## Sr3P4 (Fdd2)
HSE results
calculated Eg (direct): 1.69 eV

## Eu2BrClF2 (P4mm, No. 99)
GGA-PBEsol results
f-electron excitation energy to the unoccupied bands in the Hubbard-I approximation: 3.4 eV

## Ti3ZnAl6 (Cmmm), no spin
r²SCAN results
shear modulus: 86 GPa
E-modulus: 208 GPa

## BaCd2Sb2 (I4/mmm, No. 139)
HSEsol results
ρ_calc: 6.72 g cm⁻³
E_hull (compound itself excluded from the hull): 54 meV atom⁻¹